{"compound": "monoclinic (P21/c) Hf0.5Zr0.5O2 with Ge on 6.25% of the cation sites", "system": "clamped to the polar phase's (001) plane at +3% biaxial strain, in its own lowest orientation, one quasi-random Hf15Zr15Ge2O64 cell", "method": "r2SCAN+rVV10", "mean net Bader charge of Ge [e]": 2.51, "mean net Bader charge of Hf [e]": 2.72, "mean net Bader charge of Zr [e]": 2.68, "mean net Bader charge of O [e]": -1.34}
{"compound": "Cu2O(100) with a bridging OH density of 5.6 nm⁻², as a model of the native oxide on Cu", "system": "reaction O-H* + hexyne → O-(hexyne·H)* (hexyne = 3-hexyne), 1.43 nm² cell, gas at 10 Pa", "method": "transition-state theory on rev-vdW-DF2//r2SCAN+rVV10", "remark": "this method missed its lab check on sticking probabilities; a lower path may exist", "log10 of the net turnover frequency in s⁻¹ at 150 °C, neglecting competing reactions": -9.9, "log10 of the net turnover frequency in s⁻¹ at 250 °C, neglecting competing reactions": -8.2, "log10 of the net turnover frequency in s⁻¹ at 350 °C, neglecting competing reactions": -7.1, "log10 of the net turnover frequency in s⁻¹ at 450 °C, neglecting competing reactions": -6.4}
{"compound": "amorphous SiO2 surface carrying 4.1 × 10¹⁴ OH/cm²", "system": "band of the bend of CH bonded to two C and Hf (mixed with the C-C stretch of CH bonded to two C and Hf; the 3rd highest in wavenumber of 5 such; 2 modes per cell) at the reacting site before the step O-H* + O-Hf(C5H5)(NMe2)2* → (O)2Hf(C5H5)(NMe2)* + HNMe2 (earlier: HfCp(NMe2)3 binds at O-H and loses NMe2 as HNMe2), 1.5 nm² cell", "method": "rev-vdW-DF2", "remark": "not checked against measurements; one small patch, and a learned potential made the glass", "infrared intensity per cell for polarization perpendicular to the surface [km/mol]": 6.8}
{"compound": "HfF4(100)", "system": "reaction HfBr* + 3 F* → Hf vacancy + HfF3Br(g) at a top Hf atom (originally bonded to 6 F), 1.52 nm² cell", "method": "ωB97M-V//r2SCAN+rVV10", "remark": "not checked against measurements", "ΔE_des of the etch product [eV]": 3.63}
{"compound": "hydrogen interstitial defect in a-Ga-Zn-O, Ga/Zn = 1/5", "system": "150-atom sample no. 1, Fermi level at the conduction band minimum, against ½H2", "method": "r²SCAN", "remark": "a learned potential made the glass; the activation energy is too high, to judge by measurements", "E_form,min + E_mig (long-range), charge +1 [eV]": 0.27}
{"compound": "otherwise adsorbate-free Si(001)(2×1)", "system": "band of the bend of SiH bonded to three Si (2 modes per cell) at the reacting site before the step Cl* + H* → HCl(g) (at the two atoms of one dimer (Si-Cl and Si-H)), 2.4 nm² cell", "method": "rev-vdW-DF2", "ω_harm (intensity-weighted mean) [cm-1]": 593}
{"compound": "gas-phase DI channel e⁻ + WF5(OH) → 2e⁻ + WF4(OH)⁺ + F", "method": "B2GP-PLYP-D3(BJ)//ωB97X-D3(BJ)", "remark": "not checked against measurements", "reaction threshold energy from thermochemistry at 0 K [eV]": 13.26}
{"compound": "gas-phase dissociative electron attachment e⁻ + Ta(OMe) → Ta + OCH3⁻", "method": "CCSD(T)//ωB97X-D3(BJ)", "remark": "not checked against measurements; includes a large, rough spin-orbit shift; spin-contaminated; an atom's spin-orbit lowering may be too small", "reaction threshold energy from thermochemistry at 0 K [eV]": 2.90}
{"compound": "La-substituted wurtzite Al0.67Sc0.33N (8.33% cation-site substitution)", "system": "stress-free, one quasi-random Al28Sc16La4N48 cell, uniform polarization reversal through the layered hexagonal structure", "method": "r2SCAN+rVV10", "mean anion–cation relative displacement [Å]": 1.064, "path-averaged effective charge of an anion [e]": -2.99}
{"compound": "Co (cobalt)", "space_group": "P6_3/mmc", "system": "Cr_Co at a basal <a>-type edge dislocation, Burgers vector 1/3⟨11-20⟩, line along ⟨1-100⟩, glide plane (0001), one defect per 8.7 Å of line", "method": "RPBE", "remark": "the same calculation in r2SCAN missed its lab check in other metals; only the best place tried, as it's hardly bound or is repelled", "dislocation binding energy E_b (E_b > 0 means attraction) [eV]": -0.01}
{"compound": "bare amorphous Al2O3", "system": "top Al atom (originally bonded to 3 O) carrying 1 Me2amd (the surface has 1 H on its O atoms; Me2amd = N,N'-dimethylacetamidinate), 1.11 nm² cell", "method": "r2SCAN+rVV10", "remark": "one patch of a glass that a learned potential made", "atoms-in-molecules (AIM) Bader charge of Al [e]": 2.57, "total ligand charge by Bader partitioning [e]": -0.82, "Δz of the Al atom (positive outward) [Å]": 0.47, "shortest Al–surface bond length [Å]": 1.70, "remaining back-bond count of the Al atom to the surface": 3}
{"compound": "bare CoSi2(111), ending in a Si-Co-Si trilayer", "system": "N atom (bonded to 2 C and Zr, and to Si of the surface; one of 3 alike) of intact adsorbed ZrCp(NMe2)3, coverage 0.91 per nm²", "method": "RPBE ΔSCF on r2SCAN+rVV10 geometries", "remark": "its lab check passed, but had no case like this", "N 1s XPS peak position on a Fermi-referenced binding-energy scale calibrated with one measured line [eV]": 399.00}